With r²SCAN, we obtain for a Ga atom (bonded to 4 O; 3.47 Å from the defect) at interstitial H (charge +1; as a hydroxyl; nearest metals Ga at 2.4 Å, Zn at 2.6 Å, In at 3.0 Å, Ga at 3.1 Å and Zn at 3.3 Å) in amorphous multicomponent oxide with In, Ga and Zn cations in a mole ratio of 1:3:2 (remark: such values missed their lab check; a learned potential made the glass; the sign means little, as η is near 1) a ⁷¹Ga quadrupole coupling constant (C_Q) of 12.2 MHz and an asymmetry parameter η of the electric field gradient tensor of 0.96.
Calculations on an O atom (bonded to 2 Ga and 1 Zn; 3.90 Å from the defect) at interstitial H (charge -1; as a hydroxyl; nearest metals Zn at 2.5 Å, Ga at 2.5 Å, Ga at 2.5 Å, Ga at 2.6 Å and Ga at 2.8 Å) in amorphous oxide of Ga and Zn in the atomic ratio 5:1 with r²SCAN (remark: such values missed their lab check; a learned potential made the glass; metals trap two of the electrons; includes a lasting rearrangement of the glass) yield a C_Q (e²qQ/h) of ¹⁷O of 5.35 MHz and an asymmetry parameter η of the electric field gradient tensor of 0.46.
Calculations on the reaction Al(OiPr)2* + F* → Al vacancy + AlF(OiPr)2(g) at a top Al atom (originally bonded to 3 O and 3 F) on (0001) surface of fluorinated α-Al₂O₃, 15.3 F atoms/nm² (1.37 nm² cell) with ωB97M-V//r2SCAN+rVV10 (remark: not checked against measurements; a state may be metastable) yield an etch product desorption energy of 4.60 eV.
With optB88-vdW//rev-vdW-DF2, we obtain for the reaction N2H4* → 2 NH2* on Ru(10-15) precovered with 1.2 dmpd per nm² (1.69 nm² cell, dmpd: 2,4-dimethylpentadienyl) (remark: not checked against measurements) a ΔE of reaction with adsorbates at infinite separation of -2.44 eV.